DFT results

When a (10-10) film of Nb2Co3Sn (about 9 Å thick (on the ordered crystal's own axes), with Pt for the outermost Co) is calculated with BEEF-vdW, the work function is 4.80 eV.

When Ti$_{\mathrm{Y}}$ in Ni3 Y1 Zn2 (Cmmm, no. 65) (on 1 of 6 sublattice sites) is calculated with r²SCAN+SOC, the density of states within about 0.4 eV of the Fermi level is 0.638 states/eV per atom.

We ran BEEF-vdW on a (001)-oriented Ni1 Si2 Zr1 surface (Cmcm, no. 63) (9.6 Å thick) (remark: doubtful: it includes the strain energy of another functional's geometry) and found that its surface energy is 1.53 J/m².

When a (010)-oriented As1 Sc3 Te2 surface (C2/c, no. 15) (12.0 Å thick) is calculated with HSE06 (remark: doubtful: it includes the strain energy of another functional's geometry), the surface energy is 1.14 J/m².

When V$_{\mathrm{Y}}^{0}$ (next to 8 Pt, 2 Sc and 4 Y) in Pt6 Sc1 Y5 (C2/m, no. 12) (24-atom supercell, referenced to the pure elements) is calculated with PBEsol, the formation energy is 2.15 eV.

We ran HISS on Ni$_{\mathrm{Ti}}^{0}$ in Cu3 Ni3 Ti2 (R32, no. 155) (simulation box of 32 atoms) and found that its density of states within about 0.4 eV of the Fermi level is 0.386 states/eV per atom.

When Ca$_{\mathrm{Yb}}$ in Ga4 Mg1 Yb1 (P$\bar{6}$m2, no. 187) (on 1 of 6 sublattice sites) is calculated with PBEsol (remark: doubtful), the density of states within about 0.4 eV of the Fermi level is 1.031 states/eV per atom.

When a (11$\bar{2}$0)-oriented Bi1 C2 Ga1 Sc4 surface (P$\bar{6}$m2, no. 187) (8.4 Å thick) is calculated with r2SCAN, the surface energy is 1.34 J/m².